Calculations on the aqueous cleavage of the Si-O bond of Si-OH at a corner of the cage Si4O6, whose other corners bear H (a cluster model of SiO2) by HF (explicit solvation by 3 further H2O, 1 mol dm⁻³ etchant, by an associative mechanism) with PBE0-D3(BJ)/SMD//B3LYP-D4 (remark: this method missed its lab check; the change with temperature is unreliable) yield a log10 k (Eyring, per bond, k in s⁻¹, 80 °C, 1 M etchant) of 4.6.

Calculations on β-Si3N4(0001) with 6.0 NH2 and 6.0 NH per nm², after adsorbing 0.7 HF per nm² (surface area of 1.50 nm² per cell) with r2SCAN+rVV10 yield a mean Bader charge before the modification, lifted surface N bonded to 1 H of the added atoms of -1.57 e and a mean q_Bader(N) after modification, lifted surface N bonded to 1 added H atoms of -1.10 e.

With PBEsol, we obtain for the band of the free S-H stretch of hydrogen-bonded SH2 bonded to Zn (one mode per cell) at the reacting site after the step S-H* + HfCl4 → S-HfCl3* + HCl on zinc-blende ZnS(110), with one H2S for each top Zn, a third of them split into SH and H (1.2 nm² cell) (remark: not checked against measurements; the product may have lower forms; rough, from few k-points) an IIR per cell (in-plane, x + y) of 440 km/mol.

Calculations on cleavage fracture on a (100) plane decorated with Nb_Ti substitutional defects in titanium(III) nitride [Fm-3m] (1 Nb per 4 primitive 2D cells (2.79 nm⁻²), neutral cell, cleavage plane between layers 2.12 Å apart, both faces expose Ti and N) with PBEsol on rescaled r2SCAN geometries (remark: not checked against measurements) yield a change in relaxed work of separation per Nb atom (bulk-to-surface segregation energy, negative if embrittling) of -0.19 eV, a relative change in relaxed cleavage energy compared with the pristine crystal of -2.9 % and a relaxed cleavage energy (sum over both faces) of 2.89 J/m^2.

Calculations on cubic SrTiO3 (Pm-3m) with Hf at 6.25% of the Ti positions and a dopant density of 1.0 × 10²¹ /cm³ (neutral dopants in a periodic supercell, undoped r2SCAN lattice parameters, without SOC) with TASK on r2SCAN geometries (remark: not checked against measurements; forms that distort the whole host were lower) yield a number of free carriers per dopant atom in the host bands of 0.00.

With r²SCAN, we obtain for a single interstitial Co atom in a-Al2SiO5 (Fermi energy at midgap) (remark: not checked against measurements; a learned potential made the glass) a most stable charge state of 2 e.

With HSE06 on r2SCAN geometries, we obtain for an O atom (bonded to 1 In, 1 Ga and 1 Zn; 3.83 Å from the defect) at an O vacancy holding one H (charge +1; as H on metal; the missing O was bonded to 1 In and 3 Zn; nearest metals Zn at 1.9 Å, Zn at 2.3 Å, Zn at 2.5 Å, In at 2.8 Å and Zn at 3.8 Å) in a-InGaZnO (In:Ga:Zn = 2:1:2) (remark: such values missed their lab check; a learned potential made the glass) a NQCC C_Q for ¹⁷O of 4.59 MHz.

Calculations on an N atom (in C10H31N5Ta; bonded to H, 2 C and Ta; donating an H bond to O) of reacted Ta(NMe2)5 (turned into C10H31N5Ta (with H from the slab, on O)) on monoclinic ZrO2(-111) hydroxylated to 4.5 bridged OH groups/nm² (surface concentration Γ = 0.75 nm⁻²) with PBEsol ΔSCF on r2SCAN+rVV10 geometries (remark: its lab check passed, but had no case like this; other products may be lower) yield a N 1s binding energy (referenced to the vacuum level of the adsorbate-free surface, calibrated to one measured line) of 404.26 eV.

Calculations on the reaction CH3CH2CH2CH2* → CH3CH2CH2CH* + H* on Si-terminated ZrSi2(021) (axes c < a < b) with rev-vdW-DF2 yield a C–H distance in the transition state, breaking bond of 1.81 Å, an imaginary frequency of the transition state (magnitude, rigid slab) of 856 cm^-1, a net Bader charge of the adsorbate at the transition state of -1.17 e and a ZPVE correction to the forward barrier height of -0.16 eV.

With r²SCAN, we obtain for cerium-doped rutile GeO2 (P42/mnm), 6.25% Ge-site substitution, 2.2×10²¹ cm⁻³ (periodic array of neutral dopants, at the undoped r2SCAN lattice, site symmetry mmm) (remark: not checked against measurements; another form is close in energy, and other methods may prefer it) a mean Ce nearest-neighbour bond length of 2.129 Å, a shortest bond length around Ce of 2.128 Å, a max. Ce NN distance of 2.129 Å, a Ce offset from the regular lattice position of 0.00 Å, an average bond length of the replaced host atom before doping of 1.888 Å and a mean lattice strain Δa/a on cell relaxation of 1.401 %.

With HSE06, we obtain for the nitrogen-zinc pair (N(O)–Zn(In)) in bixbyite diindium trioxide [Ia-3] (charge +3, spin 1/2, on the In site with 6 O at a mean 2.19 Å, about C1 symmetry, nucleus: In with 6 O at 2.10 to 2.24 Å, 3.03 Å from the atom with the most spin) (remark: the isotropic part lacks core polarization) a ¹¹⁵In isotropic hyperfine constant of 104 MHz and an anisotropic ¹¹⁵In hyperfine interaction constant b (A∥ = a + 2b) of 6.44 MHz.

With ωB97M-V//ωB97X-D3(BJ), we obtain for the reactant complex of the gas-phase ligand exchange Al(CH3)2Cl + Al(N(CH3)2)3 → Al(N(CH3)2)(CH3)2 + Al(N(CH3)2)2Cl (singlet state) (remark: not checked against measurements) an enthalpy relative to the separated reactants at 298 K of -149.0 kJ mol⁻¹.

Calculations on the homogeneous gas-phase protolytic reaction between SiH2I2 and (CH3)2NNH2 producing SiHI2NHN(CH3)2 and H2 with ωB97M-V//ωB97X-D3(BJ) yield a ΔHr(T = 298 K) of -63.2 kJ mol⁻¹, a Gibbs free energy of the products relative to the reactants at 100 °C and 1 bar of -43.2 kJ mol⁻¹, a Gibbs free energy of the products relative to the reactants at 200 °C and 1 bar of -37.5 kJ mol⁻¹, a Gibbs free energy of the products relative to the reactants at 300 °C and 1 bar of -32.1 kJ mol⁻¹ and a Gibbs free energy of the products relative to the reactants at 400 °C and 1 bar of -26.8 kJ mol⁻¹.

Calculations on nickel replacing tin (Ni(Sn)) in cassiterite (tin(IV) oxide) (charge +1, spin 1/2, about C2v symmetry, nucleus: Ni with 6 O at 1.85 to 1.93 Å, part of the defect, 1.93 Å from the atom with the most spin) with r2SCAN on HSE06 geometries (remark: transition-metal guests' couplings missed their lab check) yield an isotropic ⁶¹Ni hyperfine interaction of 13.6 MHz and a ⁶¹Ni anisotropic hyperfine coupling (A∥ − A_iso)/2 of 1.57 MHz.

Calculations on the band of the antisymmetric deformation of CH3 bonded to two Rh (the higher in wavenumber of 2 such; one mode per cell) at the reacting site after the step OMe* → O* + CH3* (earlier: OMe is adsorbed alone) on pristine Rh(111) (in-plane cell area of 1.0 nm²) with PBEsol (remark: not checked against measurements; the product may have lower forms) yield an IR band intensity per simulation cell (electric field along the surface normal) of 0.5 km/mol.

With PBEsol on HSE06 geometries, we obtain for the germanium-hydrogen pair (Ge(Al)–H(i)) in wurtzite aluminium nitride [P63mc] (charge -1, spin 1/2, about Cs symmetry, nucleus: Al with 4 N at 1.85 to 1.90 Å, 3.18 Å from the atom with the most spin) (remark: this charge is never the stable one; the isotropic part lacks core polarization) an a_iso(²⁷Al) of -4.99 MHz and an axial part b of the aluminum-27 hyperfine interaction (A∥ = A_iso + 2b) of -0.30 MHz.

With HSE06 on r2SCAN geometries, we obtain for an O atom (bonded to 1 In and 3 Zn; 3.66 Å from the defect) at interstitial H (charge -1; as H on metal; nearest metals Zn at 1.6 Å, In at 2.2 Å, Zn at 2.4 Å, Zn at 3.1 Å and In at 3.3 Å) in a-InZnO (In:Zn = 1:2) (remark: such values missed their lab check; a learned potential made the glass; usually not the lowest form at this charge) a NQCC C_Q for ¹⁷O of 3.86 MHz.

With harmonic transition-state theory on r2SCAN+rVV10//rev-vdW-DF2, we obtain for adsorbed Al(CH3)2 splitting into adsorbed Al(CH3) and CH3 on the η2-CuAl(001) slab (Al/Cu-terminated, axes b < c < a) (remark: the same calculation in rev-vdW-DF2 missed its lab check on barriers) a 200 °C forward rate constant, log10(k/s⁻¹) of 8.4, a 300 °C forward rate constant, log10(k/s⁻¹) of 9.3, a 400 °C forward rate constant, log10(k/s⁻¹) of 9.9 and a log10 of the reverse rate constant in s⁻¹ at 300 °C, per site at unit coverages of 8.7.

With r²SCAN, we obtain for the gallium-nitrogen pair (Ga(Hf)–N(O)) in ordered Hf0.5Zr0.5O2 [Pc] (ferroelectric orthorhombic phase with alternating (001) planes of Hf and Zr, q = +2, at the O site neighboring 2 Hf at 2.12–2.24 Å and 2 Zr at 2.15–2.26 Å) (remark: such values missed their lab check, which had only other elements) an initial-state Zr 3d BE shift vs. pristine bulk (one atom, 2.9 Å from defect center) of 0.28 eV, an initial-state Hf 4f BE shift vs. pristine bulk (one atom, 3.1 Å from defect center) of 0.20 eV, an initial-state Zr 3d BE shift vs. pristine bulk (one atom, 3.3 Å from defect center) of 0.10 eV, an initial-state Zr 3d BE shift vs. pristine bulk (one atom, 3.6 Å from defect center) of 0.33 eV, an initial-state Zr 3d BE shift vs. pristine bulk (one atom, 3.7 Å from defect center) of 0.69 eV and an initial-state Zr 3d BE shift vs. pristine bulk (one atom, 5.5 Å from defect center) of 0.53 eV.

Calculations on ZrCp(NMe2)3 adsorbed on bare GaN(10-10) (molecular adsorbate, areal density 0.55 nm⁻²) with r2SCAN+rVV10 (remark: partly dissociated, with a bond stretched by over 18%) yield a total Bader charge summed over the adsorbate atoms, net of nuclear charge of 0.16 e and an adsorption-induced vacuum level shift of -0.94 eV.

Calculations on a Ga atom (neighbours O at 1.79, 1.83, 1.85 and 1.89 Å; nearest metal Ga at 2.90 Å; 4.58 Å from the defect) at an O vacancy holding one H (charge 0; as H on metal; the missing O was bonded to 1 Ga and 2 Zn; nearest metals Zn at 1.8 Å, Ga at 1.9 Å, Zn at 2.0 Å, Zn at 2.7 Å and Zn at 3.3 Å) in amorphous InGaZnO4 with HSE06 on r2SCAN geometries (remark: not checked against measurements; a learned potential made the glass; it may ionize in a larger cell; this method's Ga and In couplings were 30 to 70% too small in two measured radicals; the isotropic part lacks core polarization; this form is never the stable one in HSE06) yield an isotropic hyperfine parameter for ⁶⁹Ga of 125 MHz, a ⁶⁹Ga hyperfine tensor principal component with the smallest absolute value of 121 MHz, an intermediate-magnitude ⁶⁹Ga A-tensor principal component of 121 MHz and a gallium-69 principal hyperfine parameter A of largest magnitude of 132 MHz.

With rev-vdW-DF2, we obtain for an ordered monolayer of the alcohol C12H26O (R-OH → RO* + H*, R = dodecyl, H* on a surface anion) on bare rutile GeO2(110) (remark: this kind of calculation missed its lab check; sensitive to the slab's thickness; at one density or more, protons moved, so the layer isn't quite the equation's product) a SAM packing density with the lowest energy per adsorbate (2.8 vs 3.74 vs 4.2) of 2.80 molecules/nm².

Calculations on the aqueous cleavage of the Si-O bond of Si(OSi(OH)3)F2-OSi(OH)3 (a cluster model of SiO2) by acid hydrolysis with H3O⁺ (3 added explicit waters, c(etchant) = 1 mol/L, associative path instead of the lowest path located) with ωB97M-V/SMD//B3LYP-D4 (remark: this method missed its lab check; probably too high, as the hydronium must stay beside the bond) yield a ΔG‡ at 25 °C (maximum rise in G from the reactants or any prior minimum) of 78.2 kJ mol⁻¹.

Calculations on yttrium replacing hafnium (Y(Hf)) in o-hafnium(IV) oxide [Pca21] (charge 0, spin 1/2, about C1 symmetry, nucleus: O with 2 Hf at 2.02 to 2.13 Å and 1 Y at 2.43 Å, 2.34 Å from the atom with the most spin) with HSE06 (remark: a lower, rearranged state exists; the defect's images may have set the spin's place; the electron may be partly the host's own) yield a ¹⁷O HFC principal value Aii (lowest in magnitude) of 16.6 MHz, a ¹⁷O principal hyperfine coupling constant (middle by magnitude) of 17.8 MHz, a largest-magnitude principal value of the ¹⁷O hyperfine tensor of -160 MHz and a core contribution to the ¹⁷O Fermi contact term of 50.7 MHz.

Calculations on Br trapped at a vacancy of Si in Ti5Si3 [P63/mcm] (Br next to 9 Ti and 2 Si) with r²SCAN yield a Br Bader charge of -1.16 e and a Br Bader volume of 20.8 Å^3.

With rev-vdW-DF2, we obtain for atomic O adsorbed on Ru/Si-terminated CsCl-type RuSi(110) precovered with 6.2 CO per nm² (in-plane cell area 0.97 nm²) (remark: this method missed its lab check on clean surfaces) a ΔE_form (ref. H2O(g) and H2(g)) of -0.39 eV and an adsorption energy relative to that on the clean surface (positive = destabilized) of -0.16 eV.

Calculations on P42/mnm SnO2 with [Te_Sn] = 1.1×10²¹ cm⁻³ (4.17% of Sn sites) (neutral dopants in a periodic supercell, undoped r2SCAN lattice parameters, without SOC) with TASK on r2SCAN geometries (remark: not checked against measurements; the conduction band edge is ill-defined) yield a change in energy on doping of the lowest level arising from the conduction band edge splitting of -1.250 eV, a fraction of conduction-band-edge spectral weight in the lowest of the split levels of 41 %, a ΔEC on doping, 2nd-lowest sublevel of the split edge of 0.608 eV and a spectral weight (split conduction band edge, 2nd-lowest level) of 57 %.

With HSE06 on r2SCAN geometries, we obtain for an In atom (neighbours O at 2.09, 2.10, 2.18, 2.26 and 2.27 Å; nearest metal Ga at 3.04 Å; 3.14 Å from the defect) at an O vacancy (charge +1; the missing O was bonded to 3 Ga; nearest metals Ga at 1.6 Å, Ga at 1.8 Å, Ga at 2.1 Å, In at 3.1 Å and Ga at 3.6 Å) in a-InGaO (In:Ga = 1:2) (remark: a learned potential made the glass; it may ionize in a larger cell; this form is never the stable one in HSE06) an integrated s spin density within the atom's PAW sphere of 0.004 electrons, a p-projected spin density integrated over the atomic PAW sphere of 0.001 electrons and a nd↑ − nd↓ in the atom's PAW sphere of 0.001 electrons.

Calculations on an O atom (bonded to 3 Ga; 3.53 Å from the defect) (the higher in coupling of 2 such) at interstitial H (charge -1; as a hydroxyl; nearest metals Ga at 2.4 Å, Ga at 2.4 Å, Ga at 2.5 Å, Ga at 3.0 Å and Ga at 3.2 Å) in amorphous Ga2O3 with r²SCAN (remark: such values missed their lab check; a learned potential made the glass; metals trap two of the electrons) yield a NQCC C_Q for ¹⁷O of 5.52 MHz and an electric field gradient asymmetry parameter of 0.20.

With r²SCAN, we obtain for copper dialuminide [I4/mcm] (C16 crystal, stretched in the [100] direction, cell otherwise free to relax) a true tensile stress at 9.4% strain of 11.4 GPa, a true tensile stress at 10% strain of 11.7 GPa, a true tensile stress at 11.2% strain of 11.9 GPa, a true tensile stress at 11.9% strain of 11.8 GPa and a true tensile stress at 12.5% strain of 11.1 GPa.

With RPBE//r2SCAN+rVV10, we obtain for the removal of one surface atom as GaBr(g) on initially clean GaAs(110) with 0.7 adsorbed HBr molecules per nm² (surface area of 1.35 nm² per cell) (remark: not checked against measurements; an upper bound) an energy cost of removal at the easiest site found, with any ligands abstracted from the surface of 1.44 eV.

With r²SCAN, we obtain for P impurity at the Sigma 11 (332) symmetric tilt boundary about [1-10] in fcc Cu (Cu substitutional site, 1.1 Å off the boundary plane, 1 solute/1.20 nm²) (remark: this method missed its lab check) a segregation energy ΔE_seg from a bulk Cu substitutional site (negative if bound) of -0.39 eV.